Calculated properties

compound & space group & functional & E_f [eV per atom] \\
\hline
Tl2HgBe2F8 & R-3m & r²SCAN+rVV10 & -2.63 \\
Li2EuSiO4 & I-42m & r²SCAN+rVV10 & -2.90 \\
Ba2LaMoO6 & C2/m & r²SCAN+U & -2.99 \\
K3NaFe2O8 & P-3m1 & r²SCAN+U & -1.39 \\